DFT results

Q: What does HSE06+D3 give for Hg₃(BF₄)₂S₂ (space group I4̄, tetragonal)?
A: The computed electronic band gap is 1.62 eV.

Q: What does DFT (r2SCAN) give for Ra₂BaLaPd₄ (space group Pm, monoclinic)?
A: The cell volume per atom is 30.4 A^3/atom.

Task: estimate the DFT (r2SCAN) result for Be2PN3 (space group Cmc21).
Answer: magnetization M 0.00 μ_B/atom

Task: estimate the r2SCAN's harmonic phonons result for GaAlAs₂O₈ (space group P1̄, triclinic).
Answer: fixed-lattice zero-point renormalisation (ZPR) of the bandgap using r2SCAN phonons -566 meV and ΔEg(300 K) at fixed lattice parameters with r2SCAN phonons -639 meV

Q: What does DFT (r2SCAN) give for KPt₆₃ (space group Fm3̄m, cubic) (remark: the magnetic order is undecided)?
A: The maximum magnetic moment on an individual atom is 0.27 μB, the volume magnetization μ0M is 0.18 T, the abs(P(EF)) is 16 % and the energy by which FM order is favored over the best competing order is 1 meV per magnetic atom.

Task: estimate the DFT (r2SCAN) result for Ni₁₂Ir₄Ge₁₀BAs₅ (011̄) (space group P1, triclinic) (no spin).
Answer: surface energy γ 1.16 J/m^2

Q: What does r2SCAN+rVV10 give for the (100) surface of GaClF2 (space group P21/c) (remark: the crystal distorts in a learned potential)?
A: The semilocal IP is 8.73 eV and the electron affinity Eea calculated with a semilocal XC functional is 3.81 eV.

Q: What does r2SCAN+rVV10 give for LaBi5Se4S4 (space group R-3m)?
A: The mass density is 6.81 g/cm3, the ΔE vs. competing phases is 174 meV per atom, the cohesive energy (E_coh) is 3.49 eV atom⁻¹ and the N(EF) is 0.39 per eV per atom.

Q: What does r2SCAN+rVV10 give for GaAlSe₃ (010) (space group Cc, monoclinic)?
A: The ionization potential is 5.83 eV.

Q: What does DFT (r2SCAN) give for PaCo₂Si₂ (space group I4/mmm, tetragonal)?
A: The ΔEf is -0.72 eV atom⁻¹.

Q: What does r2SCAN+rVV10 give for LaO (space group Cmcm)?
A: The ΔEf is -3.08 eV atom⁻¹.

Task: estimate the r2SCAN+rVV10 result for CsTa(PO₄)₂ (0001) (space group P3̄, trigonal) (atoms: as cut).
Answer: semilocal IP 5.01 eV and electron affinity Eea calculated with a semilocal XC functional 0.78 eV

Q: What does r2SCAN+rVV10 give for La₃AsSe₃ (101̄0) (space group R3c, rhombohedral)?
A: The surface energy γ is 0.97 J/m^2.

Q: What does r2SCAN+rVV10 give for K4MgO3 (space group Cc)?
A: The magnetization M is 0.00 μ_B/atom.

Q: What does DFT (r2SCAN) give for the (010) surface of V48Ga15BC15N (space group P1)?
A: The surface energy γ is 2.50 J/m^2.

Task: estimate the DFT (r2SCAN) result for ThHfO4 (space group C2/c).
Answer: ΔEf -3.95 eV atom⁻¹